gaseous ReOCl2, name: dichlorooxorhenium / PBE0-D3(BJ)//ωB97X-D3(BJ) (remark: not checked against measurements) / ionisation energy (vertical) 9.01 eV / vertical EA 1.75 eV / adiabatic electron affinity 1.86 eV / anion vertical electron detachment energy (VEDE) 1.99 eV